First-principles data

r2SCAN+rVV10 run on amorphous SiO2 with 4.1 OH groups/nm², C atom (in a molecule with no bond to the surface; bonded to 2 C and 2 Co) of intact adsorbed dicobalt hexacarbonyl tert-butylacetylene, θ = 0.69 nm⁻² (remark: one small patch, and a learned potential made the glass; the surface is metastable, as it has a lower form) finished: minimum bond distance r_min(C–C) = 1.35 Å, length of the longest carbon–carbon bond = 1.50 Å, length of the shortest carbon–cobalt bond = 1.95 Å, max. C-Co bond distance = 1.97 Å, height relative to the topmost heavy atom of the surface before adsorption = 0.5 Å
r2SCAN+rVV10 run on clean TiN(100) surface, C atom (bonded to 3 C) of intact adsorbed Pt(MeCp)Me3, θ = 0.86 nm⁻² (remark: partly dissociated, with a bond stretched by over 18%) finished: minimum bond distance r_min(C–C) = 1.37 Å, length of the longest carbon–carbon bond = 1.49 Å, height relative to the topmost heavy atom of the surface before adsorption = 2.6 Å
r2SCAN+rVV10 run on adsorbate-free cubic-phase TaN(100) with structural distortion, C atom (bonded to 2 C and O, and to Ta of the surface) of intact adsorbed acetylacetone (enol), θ = 0.65 nm⁻² (remark: the thin slab distorts; the surface is metastable, as it has a lower form; at best metastable, as a reacted form is lower) finished: minimum bond distance r_min(C–C) = 1.49 Å, length of the longest carbon–carbon bond = 1.52 Å, d(C–O) = 1.53 Å, C–Ta(surf) bond length = 2.31 Å, height relative to the topmost heavy atom of the surface before adsorption = 1.5 Å